Calculated properties

We ran DFT (r2SCAN) on a near-interface O vacancy with incorporated NH in model 2 of the a-SiO₂/a-InGaZnO₄ stack (0.5 Å into the a-InGaZnO₄ from interface 2) (remark: one site in one model; the defect moves or rebonds away from this site; a lower structure may be missing; the passivant doesn't stay bonded at the defect; not checked against measurements) and found that its NH binding energy referenced to the free radical (E_F at the valence band edge E_V of amorphous InGaZnO₄, positive if favorable) is 1.50 eV.

We ran HISS on an O vacancy with added NH near the interface of amorphous HfO₂ on amorphous In₂O₃ (1.0 Å into the a-HfO₂ from interface 1) (remark: one site in one model; the passivant doesn't stay bonded at the defect; not checked against measurements) and found that its E_b (positive if bound) relative to an isolated NH radical at fixed charge +1 is 4.22 eV.